Relaxed structures from a DFT study of Ni on B's site at the perfect screw dislocation in BN (F-43m)

They can include metastable forms and reference structures, such as a clean host or a free molecule. Learned potentials proposed many of the starting structures, and made any amorphous part.

The defect in the dipole's cell (B287N288Ni, net moment 3 μB), relaxed in r2SCAN:
576
Lattice="13.5706 -12.5353 1.2763 13.1723 12.5353 -1.2763 0 0 10.2107" pbc="T T T"
N 7.87 5.993 -0.605
B 9.353 6.5 -0.48
N 9.369 8.05 -0.455
N 10.846 3.853 -0.353
N 16.79 6.024 -0.358
B 18.27 6.554 -0.433
N 15.323 3.927 -0.274
B 12.31 4.391 -0.315
B 16.79 4.467 -0.329
N 12.128 5.905 -0.348
Ni 13.807 6.521 -0.312
N 13.813 8.309 -0.274
B 10.848 8.582 -0.339
B 15.296 8.67 -0.275
N 10.846 10.141 -0.252
N 13.874 1.822 -0.155
B 15.331 2.362 -0.191
N 15.284 10.228 -0.198
B 12.297 10.699 -0.169
N 12.475 -0.292 0.031
B 9.501 0.189 0.01
B 25.085 0.234 0.009
B 2.741 0.293 0.024
B 13.915 0.253 -0.017
B 16.922 -1.809 0.193
N 8.149 -0.39 0.246
B 7.046 0.385 0.244
N 2.705 1.857 0.168
N 11.048 -2.401 0.253
B 4.156 2.401 0.252
N 4.156 3.955 0.341
B 19.945 -3.9 0.511
N 19.943 -2.337 0.462
B 8.083 -1.861 0.481
N 7.125 1.862 0.507
B 22.021 2.333 0.483
N 22.013 3.895 0.512
B 5.632 4.476 0.459
B 7.121 6.535 0.605
B 6.578 -3.9 0.765
N 6.574 -2.337 0.813
B 21.455 -1.859 0.796
N 20.502 1.864 0.769
B 8.641 2.326 0.792
N 8.627 3.888 0.765
B 19.014 4.475 0.818
N 19.02 6.027 0.796
N 5.091 -4.42 0.864
N 17.536 3.949 0.937
B 10.109 4.401 0.868
N 10.078 5.966 0.859
B 11.551 6.491 0.928
N 11.591 8.063 0.946
N 21.523 -0.386 1.032
B 20.42 0.387 1.032
B 17.532 2.394 1.025
N 13.099 3.903 1
B 14.592 4.417 1.024
B 16.071 6.537 0.971
N 16.034 8.113 0.968
B 13.06 8.647 1.016
B 3.56 -1.788 1.085
N 11.658 1.793 1.08
N 16.081 1.844 1.109
B 13.117 2.336 1.08
N 14.671 5.936 1.14
N 13.042 10.2 1.102
B 14.51 10.725 1.127
N 25.843 -0.276 1.245
N 10.289 -0.322 1.343
N 14.671 -0.265 1.3
N 3.502 -0.221 1.254
N 19.068 -0.208 1.295
B 11.716 0.222 1.266
B 22.877 0.196 1.266
B 0.543 0.265 1.294
B 4.923 0.33 1.334
B 16.113 0.28 1.252
B 14.708 -1.832 1.432
N 11.858 -10.731 1.472
B 13.316 -10.19 1.473
B 13.266 -3.937 1.549
N 13.253 -2.374 1.469
N 17.689 -2.329 1.548
B 10.298 -1.88 1.526
N 4.905 1.883 1.526
N 13.3 -8.625 1.554
B 14.768 -8.087 1.56
N 14.763 -6.526 1.587
B 11.801 -6.033 1.632
B 16.235 -5.99 1.611
N 11.797 -4.474 1.604
N 16.23 -4.428 1.588
B 17.707 -3.898 1.629
B 19.158 -1.796 1.58
N 22.799 1.781 1.601
B 10.328 -8.121 1.687
N 10.322 -6.562 1.707
N 8.838 -2.42 1.702
B 6.362 2.411 1.709
N 19.205 -6.508 1.758
B 8.831 -3.951 1.773
N 6.381 3.946 1.784
B 7.335 -6 1.948
N 20.698 -4.445 1.873
B 21.259 4.44 1.876
N 7.333 -4.444 1.956
N 19.763 3.944 2.046
B 7.875 4.438 1.954
N 7.868 5.993 1.953
B 22.197 -3.951 2.056
N 22.207 -2.419 2.128
B 19.74 2.409 2.12
B 9.353 6.5 2.083
B 18.283 6.554 2.127
N 9.369 8.05 2.1
B 4.34 -3.894 2.201
B 5.789 -1.793 2.25
N 9.425 1.777 2.229
N 10.873 3.884 2.2
B 12.351 4.418 2.242
B 16.8 4.461 2.233
N 12.344 5.98 2.216
N 16.822 6.026 2.214
B 10.848 8.581 2.214
N 4.321 -2.321 2.281
B 23.668 -1.877 2.304
N 18.28 1.875 2.304
B 10.893 2.314 2.28
N 15.333 3.899 2.3
B 13.834 6.513 2.279
N 13.816 8.089 2.27
B 15.285 8.626 2.276
N 10.845 10.139 2.302
N 13.875 1.818 2.399
B 15.336 2.35 2.371
N 15.265 10.195 2.355
B 12.298 10.696 2.39
N 23.661 -0.316 2.487
N 1.299 -0.249 2.532
N 5.697 -0.203 2.534
B 13.915 0.251 2.536
B 18.294 0.319 2.495
N 12.475 -0.293 2.584
N 16.869 -0.24 2.575
B 9.505 0.193 2.563
B 25.086 0.233 2.565
B 2.741 0.293 2.578
N 14.072 -10.705 2.708
B 15.526 -10.163 2.744
B 12.502 -1.858 2.723
B 16.922 -1.81 2.745
N 2.706 1.857 2.722
B 11.093 -10.214 2.824
N 15.514 -8.601 2.826
N 14.012 -4.451 2.837
B 15.481 -3.914 2.831
N 11.048 -2.401 2.805
N 15.464 -2.349 2.752
N 8.152 -0.385 2.799
B 7.048 0.388 2.797
B 4.156 2.401 2.805
N 11.077 -8.645 2.905
B 12.552 -8.111 2.863
B 16.982 -8.063 2.881
N 12.545 -6.549 2.887
N 16.98 -6.506 2.91
B 14.018 -6.013 2.863
B 11.052 -3.956 2.892
N 4.156 3.955 2.894
B 9.577 -6.033 3.03
B 18.459 -5.98 2.986
N 9.577 -4.485 3.007
N 18.457 -4.421 2.965
N 19.943 -2.338 3.015
B 8.085 -1.859 3.034
B 22.022 2.332 3.035
B 5.632 4.477 3.012
B 19.944 -3.901 3.064
N 7.128 1.865 3.06
N 22.014 3.894 3.065
N 8.088 -6.541 3.156
B 7.121 6.535 3.159
B 6.58 -3.899 3.318
B 21.455 -1.86 3.349
N 20.503 1.863 3.322
B 8.647 2.331 3.345
N 8.636 3.893 3.317
N 5.095 -4.418 3.417
N 6.576 -2.335 3.366
B 10.125 4.411 3.418
B 19.019 4.474 3.372
N 10.115 5.971 3.398
N 19.029 6.026 3.352
N 17.542 3.946 3.492
N 14.571 6.005 3.546
B 11.598 6.5 3.472
B 16.051 6.544 3.503
N 11.596 8.061 3.5
N 16.036 8.108 3.519
B 3.552 -1.804 3.637
N 21.524 -0.386 3.584
B 20.42 0.386 3.584
N 11.66 1.796 3.633
B 13.119 2.336 3.632
B 17.535 2.39 3.579
N 13.103 3.903 3.552
B 14.576 4.434 3.554
B 13.066 8.602 3.557
N 13.051 10.168 3.638
N 16.084 1.838 3.664
B 14.508 10.709 3.675
N 25.842 -0.278 3.803
N 3.497 -0.231 3.807
N 19.069 -0.209 3.847
B 11.717 0.223 3.819
B 22.877 0.195 3.819
B 0.542 0.263 3.849
B 16.114 0.276 3.807
N 10.29 -0.32 3.896
N 14.671 -0.266 3.853
B 4.921 0.325 3.886
N 11.858 -10.732 4.026
B 13.316 -10.191 4.026
N 13.253 -2.374 4.022
B 14.708 -1.833 3.985
N 13.3 -8.626 4.107
B 14.768 -8.088 4.113
N 14.762 -6.526 4.14
N 16.23 -4.428 4.141
B 13.266 -3.937 4.102
N 17.689 -2.33 4.101
B 10.299 -1.879 4.079
B 19.158 -1.797 4.133
N 4.904 1.881 4.078
B 10.329 -8.121 4.24
B 11.801 -6.033 4.185
B 16.235 -5.99 4.164
N 11.797 -4.474 4.157
B 17.706 -3.898 4.182
N 22.799 1.78 4.154
N 10.323 -6.562 4.26
N 19.205 -6.508 4.312
B 8.832 -3.95 4.326
N 8.839 -2.419 4.254
B 6.364 2.411 4.261
N 6.384 3.946 4.335
N 20.698 -4.444 4.426
B 21.262 4.439 4.428
B 7.339 -6 4.503
N 7.336 -4.444 4.509
B 7.88 4.44 4.505
N 7.878 5.995 4.501
B 22.197 -3.95 4.61
N 19.767 3.943 4.598
B 9.371 6.501 4.628
N 22.206 -2.419 4.681
B 19.742 2.407 4.673
N 16.797 6.025 4.747
B 18.277 6.554 4.671
N 9.373 8.051 4.651
B 4.34 -3.896 4.753
N 4.319 -2.325 4.833
B 5.788 -1.794 4.802
N 9.426 1.778 4.78
B 10.894 2.316 4.833
N 10.876 3.886 4.752
N 15.324 3.92 4.832
B 12.352 4.42 4.794
B 16.795 4.464 4.777
N 12.344 5.984 4.769
B 13.823 6.519 4.795
N 13.813 8.087 4.822
B 10.851 8.58 4.766
B 15.284 8.623 4.828
B 23.668 -1.878 4.857
N 18.282 1.873 4.856
B 15.333 2.356 4.914
N 10.847 10.137 4.853
N 15.265 10.191 4.907
B 12.302 10.683 4.936
N 23.66 -0.317 5.04
B 18.295 0.317 5.048
N 13.876 1.819 4.95
N 1.298 -0.258 5.083
N 12.475 -0.292 5.137
N 5.696 -0.205 5.086
N 16.871 -0.243 5.128
B 9.506 0.194 5.115
B 25.086 0.231 5.117
B 2.739 0.287 5.13
B 13.916 0.251 5.089
N 14.072 -10.706 5.262
B 15.526 -10.164 5.297
N 15.464 -2.35 5.305
B 12.503 -1.857 5.275
B 16.923 -1.812 5.298
B 7.048 0.387 5.349
N 2.705 1.854 5.274
B 11.094 -10.215 5.378
N 15.514 -8.601 5.379
B 12.552 -8.112 5.416
B 16.981 -8.064 5.434
N 12.545 -6.549 5.44
B 14.018 -6.013 5.415
N 14.012 -4.451 5.39
B 11.053 -3.956 5.444
B 15.481 -3.914 5.383
N 11.049 -2.4 5.358
N 8.152 -0.385 5.351
B 4.156 2.399 5.357
N 4.156 3.954 5.446
N 11.078 -8.646 5.458
N 16.979 -6.506 5.463
B 18.458 -5.98 5.539
N 18.457 -4.42 5.518
B 9.579 -6.033 5.583
N 9.578 -4.484 5.559
B 19.944 -3.9 5.617
N 19.943 -2.337 5.568
B 8.085 -1.859 5.586
N 7.127 1.865 5.612
B 22.022 2.333 5.588
N 22.015 3.895 5.618
B 5.633 4.476 5.563
N 8.092 -6.541 5.709
B 7.124 6.535 5.708
B 6.58 -3.9 5.87
N 6.574 -2.336 5.919
B 21.454 -1.859 5.902
N 20.503 1.864 5.875
B 8.646 2.331 5.897
N 8.635 3.894 5.868
B 19.019 4.473 5.921
N 10.115 5.972 5.947
N 19.028 6.026 5.896
N 5.093 -4.42 5.968
N 17.541 3.945 6.037
B 10.124 4.412 5.969
N 14.571 6.004 6.042
B 11.597 6.5 6.024
B 16.051 6.542 6.037
N 21.523 -0.385 6.136
B 20.42 0.387 6.138
B 17.535 2.39 6.128
N 13.102 3.903 6.102
B 14.576 4.434 6.089
N 11.596 8.062 6.054
N 16.036 8.107 6.068
B 13.066 8.602 6.109
B 3.551 -1.806 6.189
N 11.66 1.796 6.185
N 16.085 1.836 6.209
B 13.119 2.336 6.184
N 13.051 10.168 6.188
B 14.508 10.709 6.226
N 10.29 -0.32 6.448
N 14.671 -0.267 6.405
N 25.844 -0.285 6.351
N 3.495 -0.233 6.359
N 19.069 -0.208 6.401
B 11.717 0.223 6.371
B 22.877 0.196 6.371
B 0.542 0.259 6.399
B 4.92 0.323 6.438
B 16.114 0.275 6.356
B 14.708 -1.833 6.537
N 11.858 -10.732 6.579
B 13.316 -10.191 6.579
N 13.253 -2.375 6.575
B 10.299 -1.88 6.631
N 4.903 1.879 6.631
N 13.3 -8.626 6.66
B 14.768 -8.088 6.666
N 14.762 -6.526 6.692
B 11.801 -6.033 6.738
B 16.235 -5.99 6.717
N 11.798 -4.474 6.71
N 16.23 -4.428 6.693
B 13.266 -3.937 6.655
B 17.706 -3.898 6.735
N 17.689 -2.329 6.654
B 19.158 -1.796 6.686
N 22.799 1.781 6.706
B 10.329 -8.121 6.792
N 10.324 -6.562 6.813
N 8.838 -2.419 6.807
B 6.362 2.41 6.813
N 19.206 -6.508 6.862
B 8.832 -3.95 6.878
N 6.382 3.945 6.887
N 20.698 -4.444 6.977
B 21.26 4.44 6.981
N 7.871 5.995 7.048
B 7.339 -6 7.052
N 7.336 -4.444 7.061
B 7.876 4.438 7.054
B 22.198 -3.949 7.16
N 22.206 -2.418 7.232
B 19.74 2.409 7.226
N 19.764 3.945 7.151
B 9.357 6.5 7.173
B 18.283 6.553 7.215
N 9.37 8.052 7.201
B 4.34 -3.897 7.304
N 9.424 1.777 7.333
N 10.872 3.885 7.304
B 12.35 4.418 7.345
B 16.8 4.459 7.32
N 12.342 5.98 7.321
N 16.82 6.024 7.279
B 13.834 6.511 7.31
B 10.849 8.582 7.318
N 4.319 -2.326 7.385
B 23.668 -1.876 7.408
B 5.787 -1.795 7.354
N 18.28 1.875 7.409
B 10.892 2.314 7.385
N 15.333 3.897 7.364
N 13.816 8.088 7.375
B 15.285 8.624 7.38
N 10.845 10.141 7.403
N 13.875 1.817 7.501
B 15.336 2.349 7.459
N 15.265 10.194 7.459
B 12.297 10.699 7.481
N 1.297 -0.257 7.634
N 23.66 -0.315 7.591
N 5.695 -0.206 7.638
B 13.915 0.251 7.641
B 18.294 0.32 7.601
N 12.475 -0.293 7.689
N 16.869 -0.239 7.681
B 9.505 0.192 7.668
B 25.085 0.234 7.666
B 2.738 0.287 7.682
N 14.071 -10.708 7.813
B 15.526 -10.166 7.849
B 12.502 -1.858 7.828
N 2.705 1.854 7.826
B 11.093 -10.213 7.929
N 15.514 -8.602 7.931
N 14.012 -4.451 7.942
B 15.481 -3.914 7.936
N 11.048 -2.401 7.91
N 15.464 -2.349 7.857
B 16.922 -1.81 7.851
N 8.151 -0.386 7.903
B 7.046 0.385 7.901
B 4.155 2.399 7.909
N 11.077 -8.645 8.01
B 12.552 -8.111 7.968
B 16.982 -8.064 7.986
N 12.546 -6.549 7.993
N 16.98 -6.506 8.015
B 14.018 -6.013 7.968
B 11.052 -3.956 7.997
N 4.156 3.953 7.998
B 9.577 -6.033 8.135
B 18.459 -5.981 8.09
N 9.577 -4.485 8.112
N 18.457 -4.42 8.07
N 19.943 -2.337 8.12
B 8.085 -1.86 8.139
B 22.021 2.333 8.141
B 5.632 4.476 8.116
B 19.945 -3.9 8.169
N 7.125 1.862 8.164
N 22.013 3.895 8.17
N 8.089 -6.541 8.262
B 7.122 6.535 8.26
B 6.579 -3.899 8.422
N 20.502 1.864 8.428
B 8.64 2.326 8.448
N 8.627 3.889 8.419
N 14.673 5.935 8.448
N 5.095 -4.42 8.519
N 6.575 -2.336 8.47
B 21.455 -1.859 8.454
B 10.108 4.403 8.516
B 19.014 4.475 8.475
N 10.08 5.969 8.483
N 19.021 6.027 8.452
N 17.536 3.949 8.592
B 14.591 4.418 8.62
B 11.551 6.49 8.564
B 16.074 6.534 8.567
N 11.592 8.064 8.608
N 16.035 8.111 8.619
B 3.552 -1.805 8.741
N 21.523 -0.385 8.689
B 20.42 0.387 8.69
N 11.657 1.792 8.737
B 13.117 2.335 8.736
B 17.532 2.394 8.682
N 13.098 3.903 8.652
B 13.06 8.645 8.654
N 13.042 10.203 8.727
N 16.081 1.845 8.765
B 14.511 10.726 8.776
N 25.842 -0.274 8.898
N 3.496 -0.232 8.912
B 11.716 0.221 8.923
B 22.877 0.197 8.924
B 0.542 0.265 8.949
B 16.113 0.28 8.91
N 10.289 -0.323 9.001
N 14.671 -0.265 8.958
N 19.068 -0.207 8.953
B 4.92 0.324 8.991
N 11.858 -10.73 9.13
B 13.316 -10.19 9.13
N 13.253 -2.374 9.127
B 14.708 -1.832 9.09
N 13.3 -8.625 9.212
B 14.768 -8.088 9.218
N 14.763 -6.526 9.245
N 16.23 -4.428 9.246
B 13.266 -3.937 9.208
N 17.689 -2.328 9.207
B 10.299 -1.881 9.184
B 19.158 -1.796 9.238
N 4.903 1.88 9.183
B 10.329 -8.121 9.345
B 11.801 -6.033 9.29
B 16.236 -5.99 9.269
N 11.797 -4.474 9.262
B 17.707 -3.898 9.287
N 22.798 1.781 9.259
N 10.323 -6.562 9.366
N 19.206 -6.508 9.415
B 8.831 -3.951 9.431
N 8.838 -2.42 9.359
B 6.361 2.409 9.366
N 6.381 3.944 9.441
N 20.698 -4.445 9.529
B 21.258 4.44 9.534
B 7.335 -6 9.607
N 7.334 -4.444 9.614
B 7.874 4.437 9.609
B 22.197 -3.95 9.712
N 19.762 3.945 9.704
N 22.207 -2.418 9.785
B 19.739 2.41 9.778
B 4.34 -3.896 9.857
N 4.322 -2.323 9.937
B 5.788 -1.794 9.906
N 9.417 1.766 9.886
B 10.88 2.3 9.937
B 23.668 -1.876 9.961
N 18.279 1.876 9.961
N 23.66 -0.315 10.144
N 1.299 -0.248 10.186
N 5.696 -0.205 10.19
N 16.869 -0.239 10.233
B 18.293 0.321 10.154
N 14.071 -10.704 10.365
B 15.526 -10.163 10.401
N 15.464 -2.348 10.41
B 12.502 -1.857 10.38
B 11.093 -10.214 10.482
N 15.514 -8.601 10.484
B 12.551 -8.111 10.521
B 16.982 -8.064 10.539
N 12.545 -6.549 10.545
B 14.018 -6.013 10.521
N 14.012 -4.451 10.495
B 11.052 -3.956 10.55
B 15.481 -3.913 10.489
N 11.077 -8.645 10.563
N 16.98 -6.506 10.568
B 18.459 -5.98 10.643
N 18.457 -4.421 10.623
B 9.577 -6.033 10.688
N 9.577 -4.485 10.665
N 8.088 -6.541 10.815
